An interstitial molybdenum atom (Mo(i)) in monoclinic gallium oxide was studied in r²SCAN with HSE06 band edges (remark: a lower state may be missing; less sure for a partly filled d or f shell; an unsure finite-size correction; the host's gap may be too narrow), where its transition level above valence band (+6/+5) equals 0.99 eV, its transition level below conduction band (+6/+5) equals 3.21 eV, its transition level above valence band (+5/+4) equals 1.43 eV and its transition level below conduction band (+5/+4) equals 2.76 eV.
O_i defect in amorphous In-Ga oxide, cation ratio In:Ga = 3:1 (at the position where it settles into a peroxide moiety at charge 0, one O bridging In atoms at 2.09 and 2.23 Å, the other bridging In atoms at 2.20 and 2.22 Å) was studied in r²SCAN (remark: a learned potential made the glass; not checked against measurements, and a related check on crystals missed; one site in one model), where its transition level above valence band (0/-2) equals 0.85 eV.
Within HSE06, a substitutional phosphorus impurity at the lithium site (P(Li)) in LiNbO3-type lithium tantalate (remark: the host's gap is unsure) is found to have a transition level above valence band (+4/+2) of 3.62 eV and a transition level below conduction band (+4/+2) of 1.87 eV.
Within r²SCAN+rVV10+SOC, substitutional defect Zn_Sn in an unsupported 1T-SnSe2 sheet one monolayer thick (remark: one charge is never the lowest in HSE06 (negative U); such values missed their lab check) is found to have a transition level above valence band (0/-1) of 1.05 eV, a transition level below conduction band (0/-1) of 0.02 eV, a transition level relative to the vacuum level (0/-1) of -5.24 eV, a transition level above valence band (-1/-2) of 1.27 eV, a transition level below conduction band (-1/-2) of -0.19 eV and a transition level relative to the vacuum level (-1/-2) of -5.03 eV.